DFT results

elementary step HCHO* → CH₂* + O* on the Rh(111) surface precovered by 2.5 Me-amd nm⁻², 1.57 nm² cell, Me-amd: N,N'-dimethylacetamidinate by rev-vdW-DF2 (remark: this method missed its lab check on clean surfaces' barriers) => activation barrier from the adsorbed reactant 1.16 eV, reverse activation barrier from the separately adsorbed products 1.38 eV